Simulation summary

Formula & Space group & System & Method & ΔE$_{sub}$ [eV] \\
\hline
SnSi2 & Cm & Sb substituting for Sn (site 3 of 4), 1 in 12 & SevenNet-l3i5 (machine-learned potential) & 0.24 \\